When the etch step (*CH2)SiF(CH3)2 + HF(g) + NH3(g) → *CH3 + NH3(g) + SiF2(CH3)2(g) (HF breaking the last Si-C back bond, with NH3 as the proton's relay) on SiO2(101) surface in the α-cristobalite phase with a silanol number of 4.9 OH/nm² (single silanols) (cell area 1.63 nm²) is calculated with r²SCAN+rVV10, the ΔZPE‡ (relative to the adsorbed state) is -0.02 eV, the change in zero-point energy from the separated reactants to the transition state is 0.18 eV and the zero-point correction ΔE_ZPE to the energy of reaction from isolated reactants to isolated products is 0.07 eV.
We ran r²SCAN with half a core hole on an O atom (neighbours In at 2.13 Å (which has 6 O), In at 2.27 Å (6 O), In at 2.28 Å (6 O), In at 2.35 Å (6 O)) in amorphous In-Ga-Zn-O (In:Ga:Zn = 4:1:1) (non-defective cell, melt-quench realization 5, spectrum broadened by 1 eV, photon energies calibrated using the experimental ZnO peak) (remark: such values missed their lab check; a learned potential made the glass) and found that its O K-edge absorption threshold (taken at a cross-section of 0.25 Mb) is 531.16 eV, its centre of gravity of the oxygen K-edge X-ray absorption spectrum over 528–548 eV is 537.91 eV, its O K-edge XANES peak energy (peak 1 of 2) is 532.9 eV and its O K-edge absorption peak energy (2nd of 2 peaks) is 539.0 eV.
When a H_i-C_O pair in ordered Hf0.5Zr0.5O2 (Pc) (on the O sublattice with 2 Hf and 1 Zr neighbours, average bond length 2.11 Å, total magnetization 1 μB for q = 0 and 0 μB for q = -1, in a metastable structure at q = -1) is calculated with r2SCAN meta-GGA (remark: one charge is never the lowest (negative U); this method missed its lab check), the acceptor ionization energy (0/−) is 2.08 eV and the E_CBM - E(0/−) is 2.38 eV.
When Hf on Al's site next to Hf on Al's site in alpha-Al2O3 (R-3c) (charge -1, spin 1/2, about Ci symmetry, nucleus: Hf with 6 O at 2.07 to 2.21 Å, part of the defect and with the most spin, mean of 2 alike) is calculated with HSE06 hybrid DFT, the local spin population from Voronoi analysis is 0.314 electrons, the l = 0 projected spin population in the atom's PAW sphere is 0.003 electrons, the spin-up minus spin-down p occupation in the atom's PAW sphere is 0.004 electrons and the d-orbital spin population in the atom's PAW sphere is 0.271 electrons.
When a vacant O site near the amorphous Al2O3/monolayer MoS2 interface (1.5 Å into the amorphous Al2O3 from interface 1, total charge +2, reaction: H in the O vacancy + H on a nearby anion → the vacancy + H2) is calculated with r²SCAN+rVV10 (remark: one path at one site in one model; may include a change elsewhere in the stack; the products have a lower arrangement; not checked against measurements), the barrier height for the reverse reaction is 0.69 eV and the reaction energy (negative = exothermic) is 0.74 eV.
We ran rev-vdW-DF2 on SiCl4 on Si-terminated TaSi2(10-12) with 7.9 Cl atoms per nm² preadsorbed (supercell area of 1.53 nm²) (remark: this method missed its lab check on clean surfaces; the surface itself rearranges; the layer rearranges into a lower form than its reference; may include a further rebuilding of the surface) and found that its adsorption energy ΔE_ads (exothermic negative) is -0.36 eV and its change in adsorption energy relative to the clean surface (positive = weaker binding) is 0.05 eV.
When atomic H on CH3-precovered (7.9 nm⁻²) Al/Rh-terminated RhAl(110) (supercell area of 1.01 nm²) is calculated with optB88-vdW//rev-vdW-DF2 (remark: the same calculation in rev-vdW-DF2 missed its lab check on clean surfaces), the E_f [reference species: H2(g)] is -0.09 eV and the change in adsorption energy relative to the clean surface (positive = weaker binding) is 0.34 eV.
When a Si_Y-Hf_Y pair in cubic Y2O3 (Ia-3) (lowest-energy structure taken separately for each charge) is calculated with r2SCAN meta-GGA (remark: the pair may not be bound; its two charges lie on unlike sites or axes; not checked against measurements), the E(2+/0) - E_VBM is 3.60 eV, the pressure derivative of the (+2/0) level position above the valence-band maximum is 29 meV/GPa and the d[EC − ε(+2/0)]/dP is -2 meV/GPa.